First-principles data

compound	space group	functional	remark	alloy formation enthalpy from the Pnma parent compounds Sb2Se3 and As2Se3 [meV/atom]
SbAs3Se6	Pmc21	LDA	doubtful: it includes the strain energy of another functional's geometry	7.608